Simulation summary

PdCu3N [Pm-3m] was studied in r2SCAN, where its real part of the dielectric function at 633 nm equals 19 and its imaginary part of the dielectric constant at a wavelength of 633 nm equals 15.
Within r2SCAN, Ni$_{9}$S$_{2}$Sn$_{2}$ [No. 119] is found to have a real part of the dielectric function at 633 nm of -13 and an imaginary part of the dielectric constant at a wavelength of 633 nm of 18.